HSE06+D3 predicts that PbCl4 in I-42m (remark: without LO-TO splitting) has a highest phonon wavenumber at q = 0 (without LO–TO splitting) of 339 cm^-1.

MACE-MPA-0 (machine-learned potential) predicts that PtAgCu3 in R3m (on the lattice of NiAgCu3) (remark: without LO-TO splitting) has a highest phonon wavenumber at q = 0 (without LO–TO splitting) of 272 cm^-1.